First-principles data

* CoNi3Si4 [Pm], isolated Mn impurity: GGA-PBEsol enthalpy of solution of Mn substituting for Co -0.35 eV, solution energy of Mn on the Co site at saturation 0.38 eV, Mn_Co defect relaxation volume ΔV_rel 1.3 Å^3
* Sc3AsTe3(001) [P21/m]: r²SCAN electron work function 5.05 eV
* Nb5CuSn3 [P63/mcm]: r2SCAN+rVV10 calculated density 8.97 g/cm³, formation energy ΔEcp relative to the most competing phases -1 meV/atom, cohesive energy 5.58 eV/atom, density of states at the Fermi energy 0.49 per eV per atom
* Li2IrAl [F-43m]: GGA-PBEsol calculated density 7.44 g/cm³, formation energy ΔEcp relative to the most competing phases 44 meV/atom, density of states at the Fermi energy 0.28 per eV per atom
* ZnTe(10-11) [P6422]: r2SCAN+rVV10 E_surf 0.47 J m-2; vs measured: ZnTe (F-43m): surface energy 0.56 J/m² ((110) face, fracture energy, fracture experiments)
* MnFeSiO4 [Pnma]: r2SCAN+U calculated density 4.23 g/cm³, formation energy ΔEcp relative to the most competing phases -5 meV/atom; vs measured: density 4.249 g/cm³ (olivine, 298 K, X-ray diffraction)
* β-Pb3V2O8: HSE clamped-ion dielectric permittivity ε(∞) 4.52, min. optical phonon freq. (Γ point) 10 1/cm, highest phonon frequency at Γ with the non-analytical term correction 937 1/cm
* NaCu2NbS4 [Ama2]: HSE calculated smallest valence-to-conduction band separation at the same k-point 2.63 eV